Calculated properties

According to PBEsol, Al substituting for Co in B2 CoFe in Pm-3m (1 in 16) has a lattice constant a of 2.806 Å, a mean distance from the doped site to its 8 nearest neighbours of 2.477 Å and a change in volume per atom of 0.426 %. According to vdW-DF3-opt2, a (010)-oriented surface of Sc2Ni2Si in C2/c (d_slab = 7.5 Å) has a calculated band gap of 0.0 eV. At the r2SCAN level, a (100)-oriented surface of BaZn3Ga in I4mm (d_slab = 6.7 Å) shows a work function of 3.2 eV. At the HSE06 level, a neutral Co vacancy defect (Vac_Co) in SrCo3B2 in P6/mmm (36-atom supercell, elemental reference states) (remark: doubtful: it includes the strain energy of another functional's geometry) shows a defect formation energy of 2.1 eV. According to HSE06, the (0001) surface of Mg3BN3 in P63/m (6.7 Å film) has a mean distance to the nearest neighbour of 1.747 Å, a distance between the film's outermost nuclei of 4.755 Å and a shortest distance between two atoms of 1.502 Å. At the WC level, the (11-20) surface of Ba2NH in P-3m1 (3.9 Å film) shows an ionization potential of 1.8 eV. At the r2SCAN+SOC level, In substituting for Ge (5-fold site) in Ba2MgAu4Ge3 in C222 (1 in 9) shows a density of states within about 0.4 eV of the Fermi level of 0.422 states/eV per atom. According to PET-MAD-S 1.6+D3(BJ) (machine-learned potential), BeZnTeSe in Pmc21 has a shear modulus (Hill average) of 35.12 GPa, a Young's modulus (Hill average) of 88.07 GPa, a highest zone-centre vibration of the computed cell of 481.7 cm⁻¹, an energy of mixing from BeZnTe2 and BeZnSe2 in the Pmc21 structure of 40.23 meV/atom, a Poisson's ratio (Hill average) of 0.254 and a longitudinal speed of sound in a polycrystal of 4.500 km/s. At the HSE06 level, a (100)-oriented surface of WPtNi2 in I-4m2 (d_slab = 3.6 Å) shows a work function of 5.2 eV. At the r2SCAN+rVV10+SOC level, a (001)-oriented surface of InSn2 in I4/mmm (d_slab = 7.4 Å) shows a surface energy of 0.5 J/m². According to PET-OMat-S (machine-learned potential), a (100)-oriented surface of Au6Ag2Zn3 in C2/m (d_slab = 13.9 Å) has a surface energy of 0.9 J/m². At the r2SCAN level, SrZn2F6 in P-31m shows a lattice constant a of 5.308 Å and a lattice constant c of 5.214 Å. At the PBEsol level, a neutral Fe vacancy in BaFeP in P4/nmm (24-atom cell) shows a mean outward shift of the defect site's first shell of neighbours of -0.074 Å and a largest shift of a host atom of 0.112 Å. According to SevenNet-0 (machine-learned potential), PdNi5 in P-62m has an energy of formation of 0.0 eV per atom. According to PBEsol, rubidium perrhenate (RbReO4) in I41/a has a volume of 19 Å³ per atom. At the HSE06 level, Pb at the Al position (Pb_Al) in ordered Ga0.75Al0.25P in C2221 (substituted fraction x = 1/8) shows a substitution energy of 3.2 eV. At the PBEsol+DMFT level, a (001)-oriented slab of Rh2Ni3 (~13 Å slab cut parallel to {110} of the cubic parent structure, with Cu occupying the outermost Ni sites) shows a largest lasting moment of a d shell in the paramagnet of 0.245 μB, a largest instantaneous moment of a d shell of 1.254 μB and a mass enhancement of the quasiparticles of 1.516. At the r2SCAN level, Ru2AgNi3 in Pm shows a density of states within about 0.4 eV of the Fermi level of 0.967 states/eV per atom, a spin polarisation near the Fermi level of -17.18 % and a largest spin moment on one atom of 1.482 μB. According to HSE06, a (110)-oriented surface of NbW3 in Fm-3m (d_slab = 9.0 Å) (remark: doubtful: it includes the strain energy of another functional's geometry) has a surface energy of 3.4 J/m². According to r2SCAN+D3(BJ)-ATM, Ti4Cu3Ag3 in Amm2 (remark: not the ground state; doubtful: it includes the strain energy of another functional's geometry) has an energy of mixing from Ti2Cu3 and Ti2Ag3 in the I4/mmm structure of 64.91 meV/atom. According to PBEsol, InSn3Bi in P21/m has a volume of 27 Å³ per atom. According to PET-OMat-S+D3(BJ) (machine-learned potential), Ca2Bi2Te3SeBr2 in Cm has an energy of formation of -1.1 eV per atom. According to HSE06, a neutral Pt-on-Co antisite defect (Pt_Co) in Fe3Co4Pt in I4/mmm (32-atom supercell, elemental reference states) (remark: doubtful: it includes the strain energy of another functional's geometry) has a defect formation energy of 0.0 eV. At the WC level, a (11-20)-oriented surface of Ba2PtPdGa6 in R-3m (d_slab = 6.5 Å) shows a work function of 3.4 eV.